Simulation summary

Q: What does PBEsol give for the (11-20) surface of Pb3Sn2Se4Te [R3m] (6.5 Å film)?
A: The electron affinity χ is 4.06 eV.

Q: What does LAK give for the (001) facet of rock-salt PbPo (13.1 Å thick layer)?
A: The electron affinity χ is 3.48 eV.

Experimentally, BaO (Fm-3m) has an electron affinity of 1 eV.
Q: What does HSEsol give for the (11-20) facet of B8 BaO (3.7 Å thick layer)?
A: The electron affinity χ is 0.62 eV.

Q: What does HSE06 give for the (100) surface of SrS3 [P-421m] (13.3 Å film)?
A: The electron affinity χ is 3.42 eV.

In the lab, GaP (cubic, F-43m) shows an electron affinity of 4 eV.
Q: What does PBEsol give for the (001) surface of GaP [P42/mnm] (5.8 Å film)?
A: The electron affinity χ is 4.80 eV.

Q: What does HSEsol give for a 2D sheet of Hf2S2SeTe [Pm] (number of layers: 1) (remark: doubtful)?
A: The electron affinity χ is 5.00 eV.

Q: What does r2SCAN+D3(BJ) give for a 2D sheet of UB2O6 [C2] (2L)?
A: The electron affinity χ is 5.44 eV.

Task: estimate the HSEsol result for a slab model of the (001) surface of GeO2 (thickness ≈ 10 Å).
Answer: electron affinity χ 5.16 eV

Q: What does HISS give for the (110) facet of B2PAs [I-42d] (9.8 Å thick layer)?
A: The electron affinity χ is 4.58 eV.

Task: estimate the WC result for a slab model of the (10-11) surface of Na2Li2PbSb2 (around 8 Å in thickness, indices relative to the ordered structure's axes, outermost Li exchanged for Ag).
Answer: electron affinity χ 3.34 eV

Task: estimate the r²SCAN result for the (111) facet of Cs2CeCl6 [Fm-3m] (18.3 Å thick layer).
Answer: electron affinity χ 5.35 eV

Task: estimate the PBEsol result for the (100) facet of NaAgF2 [C2/m] (8.2 Å thick layer).
Answer: electron affinity χ 3.76 eV

Q: What does r²SCAN give for the (10-10) surface of Al3As2Sb [P63mc] (3.6 Å film)?
A: The electron affinity χ is 3.12 eV.

Q: What does PBEsol give for a 2D sheet of Hf3TiSe8?
A: The electron affinity χ is 5.26 eV.

Q: What does BEEF-vdW give for a 2D sheet of Zr4SnSe10 [C2/m] (2L)?
A: The electron affinity χ is 5.61 eV.

Task: estimate the r²SCAN result for the (001) facet of α-TeVO4 (18.1 Å thick layer).
Answer: electron affinity χ 4.45 eV